{"formula": "monoclinic Ba2BiSbO6", "case": "+3% axial strain in the [100] direction", "xc": "PBEsol", "total (electronic + ionic) dielectric constant": 34.6}